DFT results

1. trigonal CaZn2Sb2 (P-3m1, trigonal), carbon atom occupying an antimony lattice site, in the growth environment that most promotes this defect: r²SCAN+rVV10 with HSE06 band edges E_f(q = 0, EF = E_VBM) 2.57 eV, E_f(q = -1, EF = E_VBM) 2.58 eV
2. orthorhombic zinc selenite (Pnma, orthorhombic), carbon atom occupying an oxygen lattice site, Wyckoff position 8d at (0.19, 0.08, 0.37): HSE06 (remark: further charges may be stable) (+4/+2) CTL above the VBM 1.60 eV, (+4/+2) CTL below the CBM 3.58 eV, (+2/0) CTL above the VBM 2.25 eV, (+2/0) CTL below the CBM 2.93 eV, (0/-1) CTL above the VBM 2.59 eV, (0/-1) CTL below the CBM 2.58 eV
3. tetragonal ZnMn2F6(001) surface (P42/mnm, tetragonal), terminated by a half-occupied layer of ZnF2 over MnF2, from the bulk band edges: r²SCAN+U ionisation energy 5.9 eV
4. V0.25Nb0.75B2 (P6/mmm), random alloy: r²SCAN E_form -0.7 eV atom⁻¹
5. Ti6Pt7Al16 (Fm-3m), (100) surface, ending in 4 Al over Ti4Pt3: r²SCAN work function φ 4.2 eV
6. orthorhombic BaAuSF (Cmme, orthorhombic), potassium atom occupying a barium lattice site: HSE06 (0/-1) CTL above the VBM 0.05 eV, (0/-1) CTL below the CBM 2.31 eV
7. Ba3CaRu2O9 (P63/mmc), (10-10) surface, ending in half a plane of Ba2Ca2 over O, from the bulk band edges: HSE06 EA 1.3 eV
8. tetragonal BeAl2SiN4 (I-42m, tetragonal), silicon vacancy: r²SCAN with HSE06 band edges number of unpaired electrons in the +4 charge state 0.00, number of unpaired electrons in the +3 charge state 1, number of unpaired electrons in the +2 charge state 0.00, number of unpaired electrons in the 0 charge state 0.00, number of unpaired electrons in the -1 charge state 3, number of unpaired electrons in the -2 charge state 2